Simulation summary

compound & space group & system & theory & result \\
\hline
TaNbWRu$_3$ & Pm, #6 & - & GGA-PBEsol & volume 15 Å3/atom \\
VCo$_3$Al$_2$ & P4/mmm, #123 & uniaxial [001] strain of +1.2% & PBEsol+SOC & electronic density of states near the Fermi level (within about 0.2 eV) 0.765 states/eV per atom; largest on-site spin moment 0.661 μB; maximum magnitude of the site-projected orbital moment 0.019 μB \\
Na$_4$Au$_2$PSb & Amm2, #38 & - & optB88-vdW & volume 24 Å3/atom \\
HfMoP & P$\bar{6}$2m, #189 & in the HfTiP lattice & r²SCAN & average nearest-neighbor distance 2.592 Å; mean Mo-site bond distance (CN = 12) 2.831 Å \\